[DFT-LDA] a parallel bilayer of H-WTe2 on ZrS2 midway between AbC AbA and AbC BcB stacking, sites lettered from the bottom, anions in capitals, strained to a common lattice (remark: not checked against measurements; rough, as the gap is nearly or fully closed): energy relative to AbC AbA stacking = 35.20 meV per unit cell, d_int (distance between the layers' facing atomic planes) = 3.124 Å, electrostatic potential offset between vacuum plateaus (top minus bottom) = 637.8 mV